Simulation summary

CuBiOTe (100) surface (P4/nmm, tetragonal), 4.0 Å film; DFT-PBEsol; E_vac − E_F 3.78 eV
GeSi2O6 (C2, monoclinic), point defect Al_Si, 25% Al; hybrid DFT (HSE06); calculated maximum bandgap in the neighbourhood of the Fermi energy 5.144 eV; calculated E_LUMO − E_HOMO 0.000 eV; M_tot per cell 1 Bohr magnetons; largest on-site spin moment 0.248 Bohr magnetons
LiGaSe2 (11-20) surface (R3m, rhombohedral), 16.2 Å film; DFT-PBE; IP 5.48 eV
Sn2GeSSe5 (Cm); PBEsol+D3(BJ); effective mass of electrons 0.34 m_0
Mg2GaVP4 (I-4), neutral V-on-Mg antisite (site 1 of 2), 32-atom cell; DFT-PBEsol; M_tot per cell 2.926 Bohr magnetons; largest on-site spin moment 1.382 Bohr magnetons
BaSi2 (P6/mmm, hexagonal), point defect Vac_Si (q = 0), 36-atom cell, Ba-rich; DFT-PBEsol; formation energy E_f -0.27 eV
B1 CdO (001) surface, 9.4 Å film; DFT (r2SCAN); IP 4.98 eV
SnPbS2, (110) thin film, about 12 Å thick ({100} on the underlying cubic axes), with Mg for the outermost Pb; rev-vdW-DF2; electron affinity (EA) 3.39 eV
Li2Sn5 (100) surface (P4/mbm, tetragonal), 10.2 Å film; DFT-PBEsol; nearest-neighbor distance averaged over all atoms 2.963 angstrom; slab thickness between the outermost nuclei 8.991 angstrom; smallest interatomic separation 2.925 angstrom
pyrite-type SiAs2 (Pa-3, cubic); rev-vdW-DF2; mean density of states in a window of roughly ±0.4 eV centred on E_F 0.205 states/eV per atom
Mo3SeS2Te3, 2D form; DFT (r2SCAN) (remark: doubtful); IP 5.63 eV
SnGe (Imm2); DFT-PBE; a-axis length 4.393 angstrom; cell parameter along the b axis 13.13 angstrom; c 6.229 angstrom; density 5.307 g/cm3; nearest-neighbor distance averaged over all atoms 2.598 angstrom; d_min (non-H atoms only) 2.504 angstrom